Simulation summary

| compound | space group | theory | volume [Å³ per atom] |
|---|---|---|---|
| tetragonal LaPd<sub>2</sub>Bi<sub>2</sub> | P4/nmm | r2SCAN | 25 |
| tetragonal ZrHg<sub>2</sub> | I4/mmm | r2SCAN+rVV10 | 21 |
| rhombohedral LiPbCl<sub>3</sub> | R3c | r2SCAN | 25 |
| LiPt2Sb | Fm-3m | r2SCAN | 16 |